First-principles data

low-density non-crystalline InGaZnO4 (mass density 4.75 g/cm³), O atom (bonded to 2 Ga and 1 Zn at 1.83 to 1.90 Å), defect-free quenched configuration #8; r2SCAN (remark: such values missed their lab check; a learned potential made the glass; the sign means little, as η is near 1); ¹⁷O quadrupole coupling constant (C_Q) 5.44 MHz; asymmetry parameter of the nuclear quadrupole interaction 0.93